Calculations on GdVO4(110) (I4_1/amd)/SrSb2O6(11-20) (P-31m) with r2SCAN+rVV10 with HSE06 band edges (remark: 4f levels left out) yield a band offset VBM(GdVO4) − VBM(SrSb2O6) of 0.00151 eV and a band offset CBM(GdVO4) − CBM(SrSb2O6) of -0.394 eV.
With r2SCAN+rVV10 with HSE06 band edges, we obtain for P2/c ScTaO4(010) on I41/a BaWO4(101) a band offset VBM(ScTaO4) − VBM(BaWO4) of 0.00474 eV and a band offset CBM(ScTaO4) − CBM(BaWO4) of -0.419 eV.
With r2SCAN+rVV10, we obtain for a Na(110) (Im-3m)/GeTe(11-20) (R3m) stack (remark: this method failed a lab check: work of separation) a work per unit area to separate the interface into two free surfaces of 0.905 J m-2.
Calculations on a ScVO4(101) (I4_1/amd)/InGaZnO4(11-20) (R3m) stack with r2SCAN+rVV10 yield a work per unit area to separate the interface into two free surfaces of 1.13 J m-2, a minimum distance across the interface d_min of 1.98 Å and an interface dipole (ID) of -0.929 eV.